gamma-TiCu in P4/nmm, (001) surface, 17.5 Å film by PBEsol => density of states at the Fermi level 1.018 states/eV per atom
MoTe4Br, point defect V_Mo[0] in a sheet, cell size N_atoms = 36 by PBEsol => E_vac − E_VBM 5.02 eV
EuIn2Bi2 in P-3m1 by r2SCAN (remark: doubtful) => density of states within about 0.2 eV of the Fermi energy 0.357 states/eV per atom, near-EF spin polarization 24.90 %
YScInAlN4 in Pm by r2SCAN (remark: doubtful: it includes the strain energy of another functional's geometry) => alloy formation enthalpy from the R3m parent compounds YSc2AlN4 and YIn2AlN4 20.73 meV atom⁻¹
(110) CdPdO2 surface in Pmna, 7.0 Å thick film by PBEsol => E_vac − E_VBM 5.22 eV
TiNbN2 in I41/amd by LDA (remark: doubtful: it includes the strain energy of another functional's geometry) => E_form -1.80 eV/atom
(110) B2 PtAl surface, 13.0 Å thick film by PBE => density of states within about 0.2 eV of the Fermi energy 0.354 states/eV per atom
(111) Mn surface in Fm-3m, 14.2 Å thick film by PBEsol (remark: doubtful) => density of states within about 0.2 eV of the Fermi energy 1.304 states/eV per atom